Computed values

Compound & Space group & Theory & Remark & Formation energy [eV per atom] \\
\hline
CuPbS3 & P21/m & MS0 & doubtful: it includes the strain energy of another functional's geometry & 0.0 \\